DFT results

Compound; Symmetry; Case; Theory; Remark; Highest zone-center phonon frequency [cm-1]
VWO2; R-3m, no. 166; -; r²SCAN; without LO-TO splitting; 605
Ta2Si; I4/mcm; +2.4% biaxial strain in the (110) plane, other dimensions held; PET-OMAD-S (machine-learned potential); without LO-TO splitting; 368